## ZnO (P63mc) at a doping level of 2.6×10²¹ cm⁻³ (6.25% substitution of Zn by Y), periodic charge-neutral doping, pristine r2SCAN lattice constants, SOC not included
HSE06 on r²SCAN geometries results
remark: this method missed its lab check
Fermi level above the valence band edge: 4.101 eV
rise of the absorption edge: 1.826 eV
optical effective mass of the electrons: 0.532 m_e
unscreened plasma energy: 2.62 eV

## InP (F-43m) at a substitutional Te doping level of 7.3×10²⁰ cm⁻³ (P-site dopant fraction x = 3.7%), periodically arranged neutral impurities, cell dimensions from r2SCAN+rVV10 for the undoped crystal, no spin-orbit interaction
TASK on r²SCAN geometries results
remark: the same calculation in HSE06 missed its lab check; the sampled k-points may miss some valleys
Fermi level above the valence band edge: 2.551 eV
rise of the absorption edge: 0.817 eV
optical effective mass of the electrons: 0.287 m_e
unscreened plasma energy: 1.87 eV